crystal, symmetry, system, functional, remark, result, measured
MgPtP, P-6m2, -, hybrid DFT (HSE06), doubtful: it includes the strain energy of another functional's geometry, ΔHf -0.74 eV per atom, -
ZrTeHI, R3m, -, r2SCAN+D3(BJ), -, effective mass of electrons 0.66 m₀, -
AuSeCl, P-1, -, rVV10, -, effective mass of electrons 0.25 m₀, -
Mo2PtRh, I4/mmm, -, hybrid DFT (HSE06), -, volume 14.6 Å^3/atom, -
CsLaSe2, R-3m, -, DFT (PBEsol), -, volume 34.9 Å^3/atom, -
PdGe (palladium monogermanide), P213, using the NiGe cell parameters, hybrid DFT (HSE06), "doubtful: the average over energy may be far from the value at the Fermi level itself, and can even change the other way", N(E) within ~0.2 eV of EF 0.179 states/eV per atom, -
ordered GaAs0.2Sb0.8, Cm, -, hybrid DFT (HSE06), -, calculated band-gap energy 0.68 eV, "GaAs0.2Sb0.8 (alloy, F-43m): band gap = 0.68 eV (polycrystal, 300 K, optical)"
ordered W0.5Mo0.5Rh, Pmm2, -, hybrid DFT (HSE06), -, N(E) within ~0.2 eV of EF 0.601 states/eV per atom, -
beta-germanium(IV) nitride, P63/m, -, DFT (PBEsol), -, "calculated direct gap Eg,dir 2.087 eV", -
Nb3V2Cr, Cmmm, "+3.6% biaxial strain in the (001) plane, other dimensions held", DFT (r2SCAN), without LO-TO splitting, highest Γ-point phonon frequency 239 cm⁻¹, -
ordered HgS0.2Se0.6Te0.2, Imm2, -, PET-OMat-S (machine-learned potential), -, ΔHf -0.16 eV per atom, -
ordered Ba0.5Sr0.5AgZn, P-3m1, -, DFT (PBEsol), -, ΔHf -0.23 eV per atom, -
Mg2Co3Ga, R-3m, +2% equibiaxial strain in (0001), SevenNet-l3i5 (machine-learned potential), without LO-TO splitting, highest Γ-point phonon frequency 309 cm⁻¹, -
CaHgSe2, R-3m, -, DFT (PBEsol), without LO-TO splitting, highest Γ-point phonon frequency 180 cm⁻¹, -
Nb2WTiC4, Cm, -, r2SCAN+SOC, -, N(E) within ~0.2 eV of EF 0.699 states/eV per atom, -
B4PAs2Sb, Pmm2, +0.5% equibiaxial strain in (100), PET-OMat-S (machine-learned potential), -, volume 14.5 Å^3/atom, -
Au4CuSn, Cmmm, -, DFT (PBEsol), -, volume 16.9 Å^3/atom, -
Sr2P, I41/amd, -, optB88-vdW, -, calculated band-gap energy 0.00 eV, -
TiMo2Ru3, P4/mmm, -, r2SCAN+SOC, -, volume 14.6 Å^3/atom, -
CuPt4, I4/m, +0.8% equibiaxial strain in (001), r2SCAN+SOC, -, volume 14.7 Å^3/atom, -
Ca2HgZnTe4, R3m, -, r2SCAN+D4, -, directional harmonic mean hole mass ⟨1/mh*⟩⁻¹ 0.251 m₀, -
ScPt2Ag, P4/mmm, -, DFT (PBEsol), -, "isotropically averaged Drude plasma energy 4.069 eV; in-plane Drude plasma frequency 4.209 eV; c-axis Drude plasma frequency 3.773 eV; product of resistivity and electron mean free path, averaged over directions 16.88 10⁻¹⁶ Ω m²; (ρλ)_ab 16.88 10⁻¹⁶ Ω m²; ρ0λ along c 16.90 10⁻¹⁶ Ω m²", -
ZrVAg, P4/nmm, -, DFT (PBEsol), -, compression modulus 126 GPa, -
CdSnO3, Cmcm, -, AM05, -, directional harmonic mean hole mass ⟨1/mh*⟩⁻¹ 2.670 m₀, -